Computed values

At the r2SCAN+rVV10 level, rubidium barium platinum telluride (Rb2BaPt2Te4) in #71 shows a net magnetization of 0.00 μB/atom.

At the r2SCAN meta-GGA level, manganese fluoride (Mn3F8) in #2 shows a net magnetization of 1.18 μB/atom.

According to r2SCAN meta-GGA, WRe2C in Pnma has a net magnetization of 0.00 μB/atom.

At the r2SCAN meta-GGA level, radium lead oxide (Ra3PbO5) in #130 shows a net magnetization of 0.00 μB/atom.

At the r2SCAN+U level, thallium chromium oxide (Tl3CrO4) in #4 (remark: the magnetic order is undecided) shows a net magnetization of 0.12 μB/atom.

According to r2SCAN meta-GGA, Hf4ZrTe2S8 in P3m1 has a net magnetization of 0.00 μB/atom.

At the r2SCAN meta-GGA level, CaFeOS in #186 shows a net magnetization of 0.00 μB/atom.

According to r2SCAN meta-GGA, CeIrAl in Pnma (remark: the magnetic order is undecided) has a net magnetization of 0.00 μB/atom.

At the r2SCAN+U level, orthorhombic perovskite NaCoF3 shows a net magnetization of 0.00 μB/atom.

According to HSE06 hybrid DFT, lithium strontium beryllium fluoride (Li2SrBeF6) in #22 has a net magnetization of 0.00 μB/atom.

At the r2SCAN meta-GGA level, AgCuFe2Te4 in I222 shows a net magnetization of 0.00 μB/atom.

According to r2SCAN+U+rVV10, cobalt(II) iodide in #33 has a net magnetization of 0.00 μB/atom.

At the PBE0 level, YbClF in #129 shows a net magnetization of 0.00 μB/atom.

According to r2SCAN+rVV10, BaNi2Ga2 in Cmcm has a net magnetization of 0.00 μB/atom.

At the r2SCAN meta-GGA level, titanium tungsten silicide (Ti4WSi3) in #140 shows a net magnetization of 0.00 μB/atom.

At the DFT (PBE) level, cesium cadmium chromium chloride (Cs2CdCrCl6) in #136 shows a net magnetization of 0.40 μB/atom.